{"compound": "ScGe2SbTe5", "space_group": "P3m1, trigonal", "method": "rev-vdW-DF2", "electron effective mass m* [m0]": 0.26}